DFT results

Within r2SCAN+rVV10, a (101)-oriented orthorhombic Cd$_{2}$SnAs$_{4}$ surface (Pnma) (Cd$_{2}$As-terminated, with As beneath) is found to have an outer atoms move out from slab middle (As) of 0.11 Å and an outer atoms move out from slab middle (Cd) of -1.01 Å.

Within r2SCAN+U, the (010) surface of Sr2NiUO6 (P21/c) (ending in half a plane of O over half a plane of O and Sr) is found to have an outer atoms move out from slab middle (O) of -0.21 Å.